Computed values

Compound, System, Method, Remark, Energy of the molecule beside the bond before it reacts (relative to the free gas and the empty glass) [eV]
"SiN:H (amorphous, H content 20 at.%, model Si44N62H26)", "reaction Si-H + H2 → Si-H + H2 of one molecule with one Si-H bond, one typical site, r(Si–H) = 1.45 Å, CN of attacked Si = 1 H + 3 N, CN of leaving H = 1 Si", PBE0-D3(BJ) on r2SCAN+rVV10 geometries, not checked against measurements; the glass is a bond-switching model, 0.43
Hf2Si2O5N2 in non-crystalline form, "reaction Si-O + H2O → Si-OH + H-O of one molecule with one Si-O bond, attack on Si bonded to 3 O and 1 N at one representative 1.7 Å bond, displacing O bonded to 2 Si and 1 Hf at 121° and 127° to the breaking bond", PBE0-D3(BJ) on r2SCAN+rVV10 geometries, not checked against measurements; a learned potential made the glass; other bonds change too; the search is unsure in glasses with a metal, 0.12
Si4O5N2 in non-crystalline form, "reaction Si-N + H2O → Si-OH + H-N of one molecule with one Si-N bond, at one 1.84 Å bond picked for a low transition state and for a low product, with the attacked Si bonded to 3 O and 1 N, and the leaving N to 3 Si at angles of 110° and 142° to the bond", rev-vdW-DF2 on r2SCAN+rVV10 geometries, not checked against measurements; a learned potential made the glass, -0.07
amorphous Nb2O5, "reaction Nb-O + H2O → Nb-OH + H-O of one molecule with one Nb-O bond, at one 1.86 Å bond picked for a low transition state and for a low product, with the attacked Nb bonded to 5 O, and the leaving O to 2 Nb at an angle of 110° to the bond", rev-vdW-DF2 on r2SCAN+rVV10 geometries, not checked against measurements; a learned potential made the glass; other bonds change too; the search is unsure in glasses with a metal; counted from a lower form of the glass, -0.90
amorphous GeO2, "reaction Ge-O + HF → Ge-F + H-O of one molecule with one Ge-O bond, at one 1.76 Å bond picked as typical, with the attacked Ge bonded to O at 1.74, O at 1.76, O at 1.76 and O at 1.77 Å, and the leaving O to 2 Ge at an angle of 126° to the bond", PBE0-D3(BJ) on r2SCAN+rVV10 geometries, not checked against measurements; a learned potential made the glass, -0.32
a-SiC:H with 42 at.% H (modeled as Si40C44H60), "reaction Si-CH3 + HF → Si-F + CH4 of one molecule with one Si-CH3 bond, at a representative 1.88 Å Si–C bond, with the attacked Si coordinated by 4 C, and the leaving C by 3 H and 1 Si at 106°, 108° and 120° to that bond", PBE0-D3(BJ) on r2SCAN+rVV10 geometries, not checked against measurements; the glass is a bond-switching model, -0.24
HfAl2O5 in non-crystalline form, "reaction Al-O + H2O → Al-OH + H-O of one molecule with one Al-O bond, one representative site: d(Al–O) = 1.77 Å, attacked Al neighbors 4 O, leaving O neighbors 2 Al + 1 Hf, ∠Al–O–X = 113°, 142° from this bond", r2SCAN on r2SCAN+rVV10 geometries, not checked against measurements; a learned potential made the glass; other bonds change too; the search is unsure in glasses with a metal, 0.61
"silicon (amorphous, hydrogenated, 10 at.% H, cell formula H12Si108)", "reaction Si-Si + NH3 → Si-NH2 + H-Si of one molecule with one Si-Si bond, at one 2.45 Å bond picked for a low product, with the attacked Si bonded to 1 H and 3 Si, and the leaving Si to 4 Si at angles of 109°, 119° and 122° to the bond", r2SCAN+rVV10, not checked against measurements; a learned potential made the glass; other bonds change too; some cells of the glass have a lower form; the energy may include a settling of the glass, -1.62